orthorhombic CoTe2 (010), 9.4 Å thick film by DFT (PBE) => ⟨dNN⟩ 2.524 Å, slab thickness between the outermost nuclei 8.239 Å, minimum nearest-neighbour distance 2.467 Å
ordered W0.5Mo0.5O3 (P4mm), Nb-for-W substitution, sublattice concentration 1/4 by DFT (PBEsol) => lattice parameter a 5.319 Å, cell length c 3.988 Å, mean dopant–neighbour distance over the 5 closest atoms 1.930 Å, atomic volume change ΔΩ/Ω0 1.168 %
ordered GaSb0.5As0.5 (P-4m2), neutral missing Sb atom, vs. pure elements, 32 atoms/cell by DFT (PBEsol) (remark: doubtful) => formation energy E_f 2.52 eV
rock salt SnSe (110), 10.6 Å thick film by PET-OMat-S (machine-learned potential) => surface energy γ 0.36 J m-2